DFT results

Within r2SCAN+U, layered LiFeO₂ is found to have a convex hull distance ΔE_hull of 27 meV atom⁻¹ and a density of 4.30 g/cm³. When LiFeO2 (cubic, Fm-3m) is measured, the density is 4.368 g/cm³ (single crystal).
Ag2 Au1 Ca2 [C2/m] was studied in r2SCAN, where its imaginary part of the dielectric constant due to interband transitions at 3 eV equals 4.8 and its imaginary part of the dielectric constant due to interband transitions at 5 eV equals 4.0.
Within r2SCAN, Ca2 Mg1 Ni4 Sb3 [P4̄m2] is found to have an ε1 at 633 nm of -3.6 and an imaginary part of the relative permittivity at 633 nm of 10.
Within r2SCAN+rVV10, P2Se7 [P-1] is found to have a C11 of 24.7 GPa, a C12 of 8.7 GPa, a C13 of 9.2 GPa, a C22 of 46.3 GPa, a C23 of 9.6 GPa and a C33 of 20.0 GPa.
Ga12 Hf3 Sc1 [P4mm] was studied in r2SCAN, where its reflectance at 450 nm equals 64 %, its reflectance at 550 nm equals 63 %, its reflectance at 633 nm equals 62 % and its reflectance at 650 nm equals 62 %.
La1 Rh2 Zn2 [I4/mmm] was studied in r2SCAN, where its minimum Zn–Zn interatomic distance equals 2.45 Å, its first-neighbor distance r(Rh–Zn) equals 2.48 Å and its first-neighbor distance r(La–Rh) equals 3.21 Å.
C2 La2 Mn2 N1 [C2/m] was studied in r2SCAN, where its first-neighbor distance r(Mn–N) equals 1.89 Å, its first-neighbor distance r(Mn–C) equals 2.03 Å and its first-neighbor distance r(La–N) equals 2.55 Å.
Within r2SCAN, Cs2AgAu [Amm2] is found to have a Cs 5p orbital occupancy per atom of 6.0, a mean energy of the filled cesium 5p states measured from the Fermi level of -10.20 eV, an Ag 4d orbital occupancy per atom of 9.9, a mean energy of the filled silver 4d states measured from the Fermi level of -4.27 eV, an Au 5d orbital occupancy per atom of 9.9 and a mean energy of the filled gold 5d states measured from the Fermi level of -3.66 eV.
Within r2SCAN+rVV10, La4GeAs2Te [P2/m] is found to have a mean Bader basin volume V_Bader of La of 23.7 Å3, a mean Bader basin volume V_Bader of Ge of 38.1 Å3, a mean Bader basin volume V_Bader of As of 36.2 Å3 and a mean Bader basin volume V_Bader of Te of 41.0 Å3.
La2PdPt3In2 [P3m1] was studied in r2SCAN, where its ε1 at 633 nm equals -3.5 and its imaginary part of the relative permittivity at 633 nm equals 9.6.
Br5 Li1 Mn1 Tl2 [Cmc2₁] was studied in r2SCAN+U+rVV10, where its magnetization M equals 0.0 Bohr magnetons per atom.
Within r2SCAN+U+rVV10, Cs2LiCrI6 [P-3m1] is found to have a magnetization M of 0.0 Bohr magnetons per atom.
Ba6 P1 Rh1 [R3̄] was studied in r2SCAN, where its number of electrons outside the atoms per formula unit equals 0.12.
Within r2SCAN, Ni1 Pt1 Rh6 [C2/m] is found to have a maximum integrated spin magnetization within an atomic sphere of 0.94 Bohr magnetons.
Within r2SCAN, Sc8GeAs3Te4 [R-3m] is found to have an average volume per atom of 23 Å^3/atom.
Sn1 Ta1 Y1 [P4/nmm] was studied in r2SCAN, where its spontaneous magnetization equals 0.098 T and its spin polarization at EF equals 32 %.
Within r2SCAN, Pt3 Si5 Zn1 [C2/c] is found to have a first-neighbor distance r(Pt–Si) of 2.44 Å and a first-neighbor distance r(Pt–Zn) of 2.55 Å.
Cr2 Np1 Rb2 S6 [C2/m] was studied in r2SCAN, where its average volume per atom equals 25 Å^3/atom.
Ag1 Ba4 Rh2 Zn1 [P6̄m2] was studied in r2SCAN+rVV10, where its formation energy per atom equals -0.2 eV atom⁻¹.
Ge1 Pt1 Yb1 [Pnma] was studied in r2SCAN, where its shear modulus equals 45.5 GPa, its tensile modulus equals 121 GPa, its Poisson's ratio ν equals 0.32, its density equals 12.8 g/cm³, its bulk modulus B equals 111 GPa and its universal anisotropic index equals 0.29.
Within r2SCAN+rVV10, P1 Sb4 Te7 [P3̄m1] is found to have a reflectance at 450 nm of 80 %, a reflectance at 550 nm of 76 %, a reflectance at 633 nm of 74 % and a reflectance at 650 nm of 73 %.
B2 Co1 Ni1 Sc1 [I4̄m2] was studied in r2SCAN, where its Vzz(Sc) equals -2.60 ×10²¹ V/m², its ηQ(Sc) equals 0.00, its absolute value of the nuclear quadrupole coupling constant of scandium equals 13.8 MHz, its highest NQR transition frequency for Sc equals 2.97 MHz, its Vzz(Co) equals -1.23 ×10²¹ V/m² and its ηQ(Co) equals 0.00.
Within r2SCAN, Li5ReO6 [C2/m] is found to have a Re 5d orbital occupancy per atom of 3.8, an occupied Re 5d band center relative to the valence band maximum of -4.87 eV, an O 2p orbital occupancy per atom of 5.0 and an occupied O 2p band center relative to the valence band maximum of -2.00 eV.
Within r2SCAN, Fe11 La1 Mo1 [Imm2] is found to have a minimum Fe–Fe interatomic distance of 2.38 Å, a first-neighbor distance r(Mo–Fe) of 2.40 Å and a first-neighbor distance r(La–Fe) of 3.07 Å.